Computed values

monoclinic PuMgBr4 in P2/m by r2SCAN+rVV10 -> magnitude of the Pu spin magnetic moment with spin-orbit coupling 5.20 μB, net spin moment with SOC 5.88 μB per formula unit
monoclinic RhSr2TeO6 in C2/m by r²SCAN -> magnitude of the Rh spin magnetic moment with spin-orbit coupling 0.62 μB
tetragonal Fe2Ta3 in P4/mmm by r²SCAN -> magnitude of the Fe spin magnetic moment with spin-orbit coupling 1.69 μB, net spin moment with SOC 1.97 μB per formula unit
monoclinic NpTlCsTe3 in P2_1/m by r2SCAN+rVV10 -> magnitude of the Np spin magnetic moment with spin-orbit coupling 3.34 μB